According to r2SCAN+U, monoclinic Hg₂CuRb₃F₉ (C2/m, no. 12) has a Hg quadrupolar coupling constant C_Q (absolute value) of 91.9 MHz and a position of the highest-frequency peak in the mercury NQR spectrum of 46.6 MHz. According to r²SCAN, monoclinic Zn₃Pt₂Ba₄ (C2/m, no. 12) has a bare plasma frequency ω_pl of 2.01 eV, a v_F,rms of 2.80 ×10⁵ m/s, an electrical resistivity times electron MFP of 36.5 ×10⁻¹⁶ Ω m², an ω_p,min of 1.36 eV, a maximum plasma energy ħω_p of 2.52 eV and an electrical resistivity times electron mean free path (ρ·λ) for transport along the best axis of 25.3 ×10⁻¹⁶ Ω m². According to r2SCAN+rVV10 and r2SCAN, hexagonal ZnKSb (P-6m2, no. 187) has an effective mass of the hole polaron of 0.38 m₀. According to r²SCAN, orthorhombic Al₆GaZr (Cmmm, no. 65) has an elastic anisotropy index Aᵁ of 0.64. According to r²SCAN, trigonal CuIrLi₂H₆ (P-3m1, no. 164) has an Ir quadrupolar coupling constant C_Q (absolute value) of 148 MHz and a position of the highest-frequency peak in the iridium NQR spectrum of 73.8 MHz. At the HSE06 level, interstitial As in SrZn2As2 (P-3m1) (remark: further charges may be stable) shows a (+/-) thermodynamic transition level above the valence band edge of 0.59 eV and a (+/-) thermodynamic transition level below the conduction band edge of 0.56 eV. At the r2SCAN with HSE06 band edges level, a N atom occupying an O lattice site (N(O)) in rhombohedral magnesium metastannate (R3c, no. 161) (in the growth that favours it most) shows a defect formation energy of the +2 charge state for E_F at the valence band edge of 0.37 eV. According to r2SCAN with HSE06 band edges, a W atom occupying a Ta lattice site (W(Ta)) in α-bismuth tantalate (remark: further charges may be stable) has a PL FWHM (300 K, hole capture, initial charge 0) of 0.65 eV. At the G0W0 from r2SCAN, plus r2SCAN's shift by spin-orbit coupling level, monoclinic lead chromate (P2₁/c, no. 14) (on the r2SCAN structure) shows a theoretical direct band gap of 3.24 eV. Experiment gives it a band gap of 2.3 eV. At the r²SCAN level, tetragonal Ir₃VTi₄ (I4/mmm, no. 139) shows an elastic constant C66 of 81.2 GPa. At the r²SCAN level, an Al₀.₇La₀.₃O₁.₅/InGaAs₂ gate stack (remark: a learned potential made the glass; this method failed its lab check) shows a mass density of the insulator of 4.082 g cm⁻³ and an optical dielectric constant of the insulator of 3.084. At the r2SCAN+rVV10 with HSE06 band edges level, a Cu self-interstitial (Cuᵢ) in monoclinic CuAsO₄ (C2/m, no. 12) (remark: further charges may be stable) shows a (3+/2+) thermodynamic transition level above the valence band edge of 0.13 eV. According to r2SCAN+rVV10, monoclinic AuBa₅P (P2₁/m, no. 11) has an Au-site V_zz of -14.8 ×10²¹ V/m², a gold electric field gradient (EFG) asymmetry parameter of 0.24, an Au quadrupolar coupling constant C_Q (absolute value) of 195 MHz and a position of the highest-frequency peak in the gold NQR spectrum of 98.7 MHz. According to HSE06 with spin–orbit coupling, CB electrons in orthorhombic SnInAuSe₃ (Cmcm, no. 63) has a Seebeck coefficient α for a doping density of 1e+21/cm³ at 600 K of -70 μV/K. At the r²SCAN level, NaTeF6 (P312) shows a d_NN(Te–F) of 1.96 Å and a d_NN(Na–F) of 2.30 Å. At the r2SCAN with spin–orbit coupling level, V3Fe4Al (Pmmm) shows an anisotropy constant K of 0.050 MJ/m³ and a magnetic anisotropy ΔE of 0.0045 meV per magnetic atom.